DFT results

With r2SCAN+rVV10, we obtain for a-Zr₀.₆₉Mg₀.₃₁Ox (remark: a learned potential made the glass) a harmonic heat capacity (100 K) of 0.189 J/(g K), a harmonic heat capacity (150 K) of 0.309 J/(g K), a harmonic heat capacity (200 K) of 0.402 J/(g K), a harmonic heat capacity (250 K) of 0.471 J/(g K), a harmonic heat capacity (300 K) of 0.520 J/(g K) and a harmonic heat capacity (400 K) of 0.581 J/(g K).
With r2SCAN, we obtain for Fe–Ga–B amorphous alloy (62 at.% Fe, 5 at.% Ga and 33 at.% B) (remark: a learned potential made the glass) a density of 7.099 g/cm³, a mean coordination of 11.8, a mean bond length of 2.387 Å and a formation energy of -0.030 eV/atom.
With r2SCAN+rVV10, we obtain for amorphous silicon lanthanum boron oxynitride (Si₀.₇La₀.₂₁B₀.₀₉O₀.₉₀₆N₀.₆₂₉) (remark: a learned potential made the glass) a density of 3.682 g/cm³, a Young's modulus of 107.711 GPa, a mean coordination of the cations of 4.515, a mean bond length of 1.952 Å and a formation energy of -2.287 eV/atom.
Calculations on a-Ge–Te (27 at.% Ge and 73 at.% Te) with r2SCAN+rVV10 (remark: a learned potential made the glass) yield a density of 5.368 g/cm³, a Young's modulus of 19.233 GPa, a mean coordination of 2.627, a mean bond length of 2.692 Å and a formation energy of 0.072 eV/atom.
Calculations on amorphous In61Si20Mg19 oxide with r2SCAN+rVV10 (remark: a learned potential made the glass; this method failed its lab check; its conductivities tend to be low) yield a Allen-Feldman thermal conductivity (600 K) of 0.801 W/(m K).
With r2SCAN+rVV10, we obtain for amorphous silicon-carbon (59 at.% Si and 41 at.% C, density 2.474 g/cm³) (remark: a learned potential made the glass) a harmonic heat capacity (500 K) of 0.972 J/(g K) and a harmonic heat capacity (600 K) of 1.02 J/(g K).
Calculations on amorphous In66Ga23Sn11 oxide with r2SCAN+rVV10 (remark: a learned potential made the glass) yield a density of 6.570 g/cm³, a Young's modulus of 114.557 GPa, a mean coordination of the cations of 5.428, a mean bond length of 2.097 Å and a formation energy of -1.835 eV/atom.
With r2SCAN+rVV10, we obtain for amorphous Ga24Se76 (remark: a learned potential made the glass; this method failed its lab check; its conductivities tend to be low) a Allen-Feldman thermal conductivity at 300 K of 0.155 W/(m K) and a thermal diffusivity at 300 K of 0.112 mm²/s.
With r2SCAN+rVV10, we obtain for a-In₀.₅₅Ga₀.₂₁Sn₀.₁₄W₀.₁Ox (remark: a learned potential made the glass; this method failed its lab check; its conductivities tend to be low) a Allen-Feldman thermal conductivity (100 K) of 0.420 W/(m K), a Allen-Feldman thermal conductivity (150 K) of 0.552 W/(m K), a Allen-Feldman thermal conductivity (200 K) of 0.642 W/(m K), a Allen-Feldman thermal conductivity (250 K) of 0.705 W/(m K), a Allen-Feldman thermal conductivity (400 K) of 0.805 W/(m K) and a Allen-Feldman thermal conductivity (500 K) of 0.835 W/(m K).
With r2SCAN+rVV10, we obtain for a-Sb–Te–Se (24 at.% Sb, 44 at.% Te and 32 at.% Se) (remark: a learned potential made the glass; this method failed its lab check; its conductivities tend to be low) a Allen-Feldman thermal conductivity (100 K) of 0.142 W/(m K), a Allen-Feldman thermal conductivity (150 K) of 0.148 W/(m K), a Allen-Feldman thermal conductivity (200 K) of 0.151 W/(m K), a Allen-Feldman thermal conductivity (250 K) of 0.152 W/(m K), a Allen-Feldman thermal conductivity (400 K) of 0.153 W/(m K) and a Allen-Feldman thermal conductivity (500 K) of 0.154 W/(m K).
Calculations on a-AlTiLaOx (Al:Ti:La = 79:14:7) with r2SCAN+rVV10 (remark: a learned potential made the glass; this method failed its lab check; its conductivities tend to be low) yield a Allen-Feldman thermal conductivity (100 K) of 0.508 W/(m K), a Allen-Feldman thermal conductivity (150 K) of 0.802 W/(m K), a Allen-Feldman thermal conductivity (200 K) of 1.03 W/(m K), a Allen-Feldman thermal conductivity (250 K) of 1.19 W/(m K), a Allen-Feldman thermal conductivity (400 K) of 1.47 W/(m K) and a Allen-Feldman thermal conductivity (500 K) of 1.56 W/(m K).
Calculations on a-Si–As–Sb–S (9 at.% Si, 14 at.% As, 10 at.% Sb and 67 at.% S) with a learned potential yield a density of 2.755 g/cm³ and a number density of 35.543 atoms/nm³.